Computed values

crystal, system, method, remark, transition-state interatomic distance of the Cl–H bond made in the reaction [Å], transition-state interatomic distance of the C–H bond broken in the reaction [Å], transition-state interatomic distance of the C–Cl bond broken in the reaction [Å], lower bound on the TS imaginary frequency [cm-1]
otherwise H-passivated C(110) diamond surface, "reaction Cl* + H* → HCl(g) (recombinative desorption) at two bonded surface atoms (C-Cl and C-H), 1.07 nm² cell", r²SCAN+rVV10, the saddle may be that of another motion, 1.28, 4.17, 4.09, 133